- niobium iridium silicide NbIrSi [No. 62]: LDA (remark: doubtful: it includes the strain energy of another functional's geometry) energy of formation -0.9 eV per atom
- tantalum telluride Ta2Te [No. 129], free-standing 2D crystal, 1 layer: SevenNet-l3i5 (machine-learned potential) (remark: doubtful: it includes the strain energy of another functional's geometry) energy of formation -0.2 eV per atom
- Zr2GaBi [Amm2]: PBE (remark: doubtful: it includes the strain energy of another functional's geometry) energy of formation -0.4 eV per atom
- K-Co-In compound KCo2In9 [No. 191]: LDA energy of formation -0.1 eV per atom
- ruthenium iridium nickel silicide RuIr2NiSi8 [No. 47]: r2SCAN energy of formation -0.4 eV per atom
- Pd-Co-Ag-In compound PdCo6AgIn4 [No. 25]: PBE energy of formation 0.2 eV per atom
- BiSbSe2Te [No. 160], free-standing 2D crystal, 1 layer: revPBE+D3(BJ) energy of formation -0.1 eV per atom
- Al2As2GaInSb2 [No. 6]: PET-OMAD-S (machine-learned potential) energy of formation -0.2 eV per atom
- alpha-tin(II) oxide [No. 129]: PBE+D3(BJ) energy of formation -1.3 eV per atom [experimental value: formation enthalpy -68.4 kcal/mol (single crystal, 298 K)]
- potassium gold antimonide K3Au3Sb2 [No. 166]: PBE energy of formation -0.5 eV per atom
- Mn-Co-Pd compound MnCoPd2 [No. 47]: PET-OMat-S (machine-learned potential) energy of formation -0.1 eV per atom
- Sb4S3Se3, sheet: PET-OMat-S (machine-learned potential) (remark: doubtful: it includes the strain energy of another functional's geometry) energy of formation -0.2 eV per atom
- mercury zinc telluride Hg2ZnTe3 [No. 44]: PBE energy of formation -0.3 eV per atom
- sodium lithium cadmium chloride NaLi5CdCl8 [No. 71]: SevenNet-0+D3(BJ) (machine-learned potential) energy of formation -1.8 eV per atom
- Pt-Cu compound PtCu2 [No. 12]: PBEsol (remark: doubtful: it includes the strain energy of another functional's geometry) energy of formation -0.1 eV per atom
- Al2NP [R3m]: PBE (remark: doubtful: it includes the strain energy of another functional's geometry) energy of formation -0.6 eV per atom
- GePd2Si [No. 26]: AM05 (remark: doubtful: it includes the strain energy of another functional's geometry) energy of formation -0.5 eV per atom
- Y-Pt-Cd compound YPtCd [No. 107]: PBEsol energy of formation -0.7 eV per atom
- hafnium monosilicide [No. 194]: PBEsol energy of formation -0.5 eV per atom [experimental value: HfSi (Pnma): formation enthalpy -34 kcal/mol (298 K, listed as formation energy)]
- AlAsIn2Sb2 [No. 8]: MACE-MPA-0 (machine-learned potential) energy of formation -0.2 eV per atom
- La-Co-Ni compound LaCoNi4 [No. 65]: r2SCAN (remark: doubtful: it includes the strain energy of another functional's geometry) energy of formation -0.2 eV per atom [experimental value: LaCoNi4 (CaCu5 type, P6/mmm): formation enthalpy -147.3 kJ/mol (298 K)]
- C7Ge3Si2 [No. 8]: PET-MAD-S 1.6 (machine-learned potential) energy of formation 0.7 eV per atom
- ferroelectric orthorhombic zirconium(IV) oxide: r2SCAN energy of formation -3.8 eV per atom [experimental value: ZrO2 (phase not stated): formation enthalpy -1100 kJ/mol (298 K)]
- strontium calcium niobium oxide Sr3Ca3Nb2O8 [No. 69]: SevenNet-l3i5 (machine-learned potential) energy of formation -2.2 eV per atom
- beta-quartz germanium(IV) oxide: SevenNet-0+D3(BJ) (machine-learned potential) energy of formation -1.6 eV per atom [experimental value: GeO2 (phase not stated): formation enthalpy -138.7 kcal/mol (crystalline)]
- YAlO3 [R-3c]: r2SCAN energy of formation -3.6 eV per atom [experimental value: YAlO3 (perovskite, Pnma): formation enthalpy -1813.4 kJ/mol (298 K)]
- Ga2SSe2 [No. 1]: PBE+D4 (remark: doubtful: it includes the strain energy of another functional's geometry) energy of formation -0.6 eV per atom
- wurtzite-derived N4WZn3: PET-OMat-S (machine-learned potential) energy of formation -0.3 eV per atom
- In6AlGaAs4Sb4 [Pm]: AM05 (remark: doubtful: it includes the strain energy of another functional's geometry) energy of formation -0.1 eV per atom
- Ta3V3AsP5 [Cm]: PBEsol energy of formation -0.9 eV per atom
- Ag-Cu-Sn compound Ag3Cu3Sn2 [No. 25]: PBEsol energy of formation 0.0 eV per atom
- niobium titanium oxide NbTi3O8 [No. 12]: MACE-MPA-0 (machine-learned potential) energy of formation -3.0 eV per atom